Calculated properties

Crystal	Symmetry	Case	Theory	Q_Bader(Fe), q = +2 [e]	Q_Bader(Fe), q = +1 [e]	Q_Bader(Fe), q = 0 [e]	Q_Bader(Fe), q = -1 [e]
Al7BN8	Cm	Fe on B's site, an ordered alloy	r²SCAN	1.57	1.56	1.53	1.19